Compound & Space group & Case & Functional & Remark & Harmonic wavenumber ν̃ [1/cm] \\
\hline
cubic Y2O3 & Ia-3 & Al on Y's site next to N on O's site, charge +3, C1 symmetry, local vibrational mode: the highest of 6 & RPBE at r²SCAN's lattice & its lab check passed, but had no case like this & 868 \\